Simulation summary

[DFT-PBEsol] Sn2GeSi (Cm): DOS within ~0.2 eV of E_F = 0.401 states/eV per atom, modulus of rigidity (Hill average) = 28.47 GPa, VRH Young's modulus = 74.17 GPa, direction-averaged Drude plasma frequency = 7.223 eV, (ρλ)_avg over directions = 10.86 10⁻¹⁶ Ω m², isotropic Poisson ratio (VRH) = 0.302
[hybrid DFT (HSE06)] Pt3Au2 (No. 164): DOS within ~0.2 eV of E_F = 0.670 states/eV per atom
[AM05] Tl4As3Bi (Amm2): DOS within ~0.2 eV of E_F = 0.176 states/eV per atom
[DFT (r2SCAN)] BaSi2 (barium disilicide) (No. 191), +1% uniaxial strain along [11-20]: DOS within ~0.2 eV of E_F = 0.579 states/eV per atom, average v_F = 5.879 10⁵ m/s, energy difference ΔE with respect to the unstrained lattice = -0.013 meV atom⁻¹, uniaxial stress (+ tensile, − compressive) = 0.089 GPa
[hybrid DFT (HSE06)] Y3PBi2 (No. 164): DOS within ~0.2 eV of E_F = 0.145 states/eV per atom, modulus of rigidity (Hill average) = 41.14 GPa, VRH Young's modulus = 102.6 GPa, single-crystal elastic constant C11 = 115.6 GPa, single-crystal elastic constant C12 = 36.32 GPa, single-crystal elastic constant C13 = 48.29 GPa
[r²SCAN+SOC] Mg5Au3 (No. 65): DOS within ~0.2 eV of E_F = 0.274 states/eV per atom
[LDA+SOC] HfZrGeN (P-6m2), on the lattice of HfZrSnN: DOS within ~0.2 eV of E_F = 0.403 states/eV per atom
[N12] AuInAg2 (No. 123), on the lattice of AuInSn2: DOS within ~0.2 eV of E_F = 0.369 states/eV per atom
[hybrid DFT (HSE06)] Ga4AlNSb4 (No. 160): DOS within ~0.2 eV of E_F = 0.091 states/eV per atom
[hybrid DFT (HSE06)] RuO2 (ruthenium dioxide) (No. 136), +3% biaxial strain in the (110) plane: DOS within ~0.2 eV of E_F = 0.178 states/eV per atom, energy difference ΔE with respect to the unstrained lattice = 38.99 meV atom⁻¹, ⟨σ_∥⟩ (tension positive) = 19.22 GPa
[PBEsol+SOC] AuAg3 (P63/mmc): DOS within ~0.2 eV of E_F = 0.306 states/eV per atom
[r²SCAN+D3(BJ)] CrB-type vanadium monoboride (No. 63): DOS within ~0.2 eV of E_F = 0.284 states/eV per atom, average v_F = 4.218 10⁵ m/s